When the 13 O atoms (those within 4 Å of the defect) at an O vacancy holding one H (charge +1; as H on metal; the missing O was bonded to 1 In, 1 Ga and 2 Zn; nearest metals Ga at 1.9 Å, Zn at 2.3 Å, In at 2.5 Å, Zn at 2.6 Å and Ga at 3.2 Å) in amorphous In-Ga-Zn oxide (In:Ga:Zn = 3:2:1) is calculated with DFT-r2SCAN (remark: not checked against measurements; a learned potential made the glass; includes a lasting rearrangement of the glass; without the cell's charged background, about 0.2 eV higher per unit of positive charge), the mean O 1s ΔBE (initial state, same atoms, defective minus defect-free) is 0.17 eV.
We ran RPBE on r2SCAN geometries on Au on Ni's site in NiSi2 [Fm-3m] (remark: not checked against measurements) and found that its dissolution energy of Au with elemental bulk Au and Ni as reference states is 2.39 eV.
When a Ga atom (bonded to 4 O; 4.00 Å from the defect) at an O vacancy holding one H (charge +1; as H on metal; the missing O was bonded to 2 Ga and 2 Zn; nearest metals Ga at 2.2 Å, Zn at 2.4 Å, Ga at 2.4 Å, Zn at 2.6 Å and Ga at 3.5 Å) in amorphous gallium zinc oxide with an atomic Ga:Zn ratio of 2:1 is calculated with LAK on r2SCAN geometries (remark: such values missed their lab check; a learned potential made the glass), the quadrupole interaction constant C_Q of the ⁷¹Ga nucleus is -15.1 MHz.
We ran DFT-r2SCAN on molybdenum diffusion along the CSL heterointerface of Rh(111) and O-terminated low-quartz SiO2(0001) (13:4 surface unit cells, twist angle 13.9°, in-plane strain in SiO2 of -1.5% and -1.5%) (remark: this method missed its lab check; an idealized interface; metastable, as the host can rebuild around the defect; not relaxed in its magnetic state) and found that its energy difference between the Mo interstitial or interstitialcy and the most stable state of Mo there is 0.90 eV.